## WNbS<sub>2</sub>Se<sub>2</sub> (space group P3m1, trigonal), P-on-Se substitution (P<sub>Se</sub>) (next to 3 Nb), on 1 of 8 sublattice sites
r²SCAN results
density of states within about 0.4 eV of the Fermi level: 0.383 states/eV per atom

## ZrSSe (space group P3m1, trigonal), freestanding sheet, 1 ML
rev-vdW-DF2 results
cleavage energy: 0.3 J/m2

## Ru<sub>2</sub>Ir intermetallic, film with its surfaces parallel to the (0001) planes, approx. thickness: 13 Å, orientation: {111} (parent cubic basis), substitution: Fe for outermost Ru
revPBE results
density of states within about 0.2 eV of the Fermi level: 1.200 states/eV per atom
spin polarisation near the Fermi level: -30.67 %
largest spin moment on one atom: 2.783 μB

## MoSeTe (space group P3m1, trigonal), freestanding sheet, 2 layers thick
DFT-LDA results
remark: doubtful
electron affinity: 5.0 eV

## Ge3Si (space group P3m1), (11-20) surface, 6.0 Å film, hydrogen-capped
SCAN results
remark: doubtful: it includes the strain energy of another functional's geometry
surface energy relative to the bulk and H2 molecules: 0.290 J/m²

## rock-salt ScAs (space group Fm-3m), neutral As vacancy, 32-atom cell, Sc-rich
GGA-PBE results
formation energy: 0.2 eV

## MgSnBi2 (space group R3m)
GGA-PBE results
lattice constant a: 4.848 Å
lattice constant c: 22.67 Å
density: 6.056 g/cm³
mean distance to the nearest neighbour: 2.904 Å
shortest distance between two atoms: 2.819 Å

## CdAs (space group Pbca), (010) surface, 11.7 Å film
HSE06@PBE results
calculated band gap: 0.9 eV

## SnSi3 (space group P3m1), (11-20) surface, 10.0 Å film, hydrogen-capped
r²SCAN results
ionization energy: 4.7 eV

## LiPd<sub>2</sub>Sn intermetallic, film with its surfaces parallel to the (110) planes, thickness ≈ 9 Å, Hf substituted for the outermost Sn
AM05 results
work function: 3.8 eV

## ScB<sub>2</sub>N<sub>3</sub> (space group C2/m, monoclinic), (110) surface, film 7.6 angstroms in thickness
GGA-PBE results
ionization energy: 4.9 eV

## YInHf2O7 (space group C2)
GGA-PBE results
calculated band gap: 3.5 eV

## LaPd<sub>2</sub>Sb<sub>2</sub> (lanthanum palladium antimonide) (space group P4/nmm, tetragonal), (100) surface, film 4.7 angstroms in thickness
PET-OMAD-S (machine-learned potential) results
surface energy: 0.7 J/m2

## RuRhAgAl intermetallic (space group F-43m, cubic)
PET-OMat-S (machine-learned potential) results
lowest optical phonon at the zone centre (negative if imaginary): 127.9 cm⁻¹

## ordered Ge<sub>0.5</sub>Si<sub>0.5</sub>O<sub>2</sub> (space group P-42<sub>1</sub>m, tetragonal), (001) surface, film 11.2 angstroms in thickness
GGA-PBEsol results
ionization energy: 6.4 eV

## SnGeSi<sub>10</sub> (space group Cm, monoclinic)
GGA-PBEsol results
bulk modulus: 85 GPa

## IrNi<sub>2</sub>Au intermetallic (space group Pmmm, orthorhombic), (110) surface, film 4.3 angstroms in thickness
GGA-PBE results
remark: doubtful
net magnetic moment: 0.5 μB/atom

## ordered W<sub>0.5</sub>Mo<sub>0.5</sub>S<sub>2</sub> (space group Pm, monoclinic), freestanding sheet, 1 ML
MACE-MPA-0+D3(BJ) (machine-learned potential) results
cleavage energy: 0.5 J/m2

## ordered Hf<sub>0.5</sub>Ti<sub>0.5</sub>O<sub>2</sub> (space group P2<sub>1</sub>/m, monoclinic), neutral Hf vacancy (V<sub>Hf</sub>), 24-atom host supercell
DFT-LDA results
calculated widest gap near the Fermi level: 2.213 eV
calculated gap between filled and empty levels: 2.213 eV
experimental value: Hf0.5Ti0.5O2 (orthorhombic, Pbcn): optical gap 3.42 eV (film, as deposited, indirect allowed transition, XPS Hf:Ti 0.48:0.52, optical absorption)

## ordered Zr<sub>0.5</sub>Hf<sub>0.5</sub>O<sub>2</sub> (space group P-4m2, tetragonal), In-on-Hf substitution (In<sub>Hf</sub>), on 1 of 4 sublattice sites
GGA-PBE results
net spin moment of the cell: 0.959 μB
largest spin moment on one atom: 0.084 μB

## InGaSc2O6 (space group R3)
DFT-LDA results
remark: doubtful
hole mass (harmonic mean over directions): 2.087 m_e

## ordered Sc<sub>0.5</sub>In<sub>0.5</sub>N (space group P4/mmm, tetragonal)
PET-MAD-S 1.6 (machine-learned potential) results
shear modulus (Hill average): 125.2 GPa
Young's modulus (Hill average): 309.4 GPa
elastic constant C11: 391.2 GPa
elastic constant C12: 75.31 GPa
elastic constant C13: 125.0 GPa
elastic constant C33: 323.1 GPa

## CaBe<sub>2</sub>CS (space group P3m1, trigonal), (11-20) surface, film 5.1 angstroms in thickness
GGA-PBEsol results
remark: doubtful: it includes the strain energy of another functional's geometry
surface energy: 0.9 J/m2

## ordered LiTa<sub>0.5</sub>Nb<sub>0.5</sub>O<sub>3</sub> (space group I4mm, tetragonal)
GGA-PBEsol results
density: 5.163 g/cm³
mean distance to the nearest neighbour: 1.937 Å
lattice constant a: 5.533 Å
lattice constant c: 8.061 Å
mean distance from Nb to its 5 nearest neighbours: 1.945 Å
mean distance from Ta to its 5 nearest neighbours: 1.949 Å